At the DFT-r2SCAN level, TmPO4 (I41/amd) shows a principal EFG component V_zz at the P site of -0.87 ×10²¹ V/m², a P-site field-gradient asymmetry parameter of 0.00, a principal EFG component V_zz at the O site of 9.03 ×10²¹ V/m², an O-site field-gradient asymmetry parameter of 0.15, an abs(C_Q) for O of 5.59 MHz and a highest NQR transition frequency for O of 1.67 MHz.
According to DFT-r2SCAN, TaMo6 (C2/m) has a principal EFG component V_zz at the Ta site of 0.98 ×10²¹ V/m², a Ta-site field-gradient asymmetry parameter of 0.49, an abs(C_Q) for Ta of 75.2 MHz and a highest NQR transition frequency for Ta of 15.7 MHz.
At the DFT-r2SCAN level, Ti2MoCo (P4/mmm) shows a principal EFG component V_zz at the Ti site of 1.32 ×10²¹ V/m², a Ti-site field-gradient asymmetry parameter of 0.00, an abs(C_Q) for Ti of 7.86 MHz, a highest NQR transition frequency for Ti of 1.68 MHz, a principal EFG component V_zz at the Mo site of 3.83 ×10²¹ V/m² and a Mo-site field-gradient asymmetry parameter of 0.00.
At the DFT-r2SCAN level, Ba2PtSn (P21/m) shows a principal EFG component V_zz at the Sn site of 4.79 ×10²¹ V/m² and a Sn-site field-gradient asymmetry parameter of 0.76.
At the DFT-r2SCAN level, BaIr4Sn6 (I-42m) shows a principal EFG component V_zz at the Ba site of 17.7 ×10²¹ V/m², a Ba-site field-gradient asymmetry parameter of 0.00, an abs(C_Q) for Ba of 101 MHz and a highest NQR transition frequency for Ba of 50.5 MHz.
At the DFT-r2SCAN level, CdPa2O6 (Immm) shows a principal EFG component V_zz at the Cd site of 1.35 ×10²¹ V/m², a Cd-site field-gradient asymmetry parameter of 0.55, a principal EFG component V_zz at the Pa site of -5.57 ×10²¹ V/m² and a Pa-site field-gradient asymmetry parameter of 0.34.
According to r²SCAN+rVV10, SrCd(OH)2Cl2 (P3m1) has a principal EFG component V_zz at the Sr site of 6.82 ×10²¹ V/m², a Sr-site field-gradient asymmetry parameter of 0.00, an abs(C_Q) for Sr of 50.3 MHz, a highest NQR transition frequency for Sr of 8.38 MHz, a principal EFG component V_zz at the Cd site of 9.56 ×10²¹ V/m² and a Cd-site field-gradient asymmetry parameter of 0.00.
At the r²SCAN+rVV10 level, K2SnSb2Se6 (P-3) shows a principal EFG component V_zz at the K site of -0.58 ×10²¹ V/m², a K-site field-gradient asymmetry parameter of 0.00, an abs(C_Q) for K of 0.850 MHz, a highest NQR transition frequency for K of 0.425 MHz, a principal EFG component V_zz at the Sn site of -1.06 ×10²¹ V/m² and a Sn-site field-gradient asymmetry parameter of 0.00.